compound  symmetry  method  result
antiperovskite SnSr3O  -  SevenNet-l3i5 (machine-learned potential)  shear modulus (VRH average) 19.41 GPa; Hill-averaged Young's modulus 49.31 GPa; C11 61.40 GPa; C12 22.93 GPa; C44 19.53 GPa; ν_VRH 0.270
InGa4P5  I-4m2  PET-OMat-S (machine-learned potential)  shear modulus (VRH average) 43.61 GPa; Hill-averaged Young's modulus 108.9 GPa; C11 137.3 GPa; C12 26.57 GPa; C13 52.11 GPa; C33 113.5 GPa